Calculated properties

AsF2O2Sb in P1 by RPA@r2SCAN (remark: doubtful: it includes the strain energy of another functional's geometry) → energy of mixing ΔE_mix (reference states: AsOF and SbOF, both in space group P21) -3.249 meV per atom
As3F4O4Sb in P1 by rev-vdW-DF2 (remark: doubtful: it includes the strain energy of another functional's geometry) → energy of mixing ΔE_mix (reference states: AsOF and SbOF, both in space group P21) 2.689 meV per atom